crystal	system	functional	remark	conduction band minimum at 0.60 of the way along Γ–K relative to the top vacuum level [eV]	CBM weight on layer 1 from the bottom [%]	CBM weight on layer 2 from the bottom [%]	CBM weight on layer 3 from the bottom [%]	CBM weight on layer 4 from the bottom [%]	CBM weight on layer 5 from the bottom [%]
5-layer stack of H-MoTe2 in AbA BcB CaC AbA CaC stacking	stacking written from the bottom layer up, anion sites capitalized	r²SCAN+rVV10	not checked against measurements	-4.010	29	40	22	7	2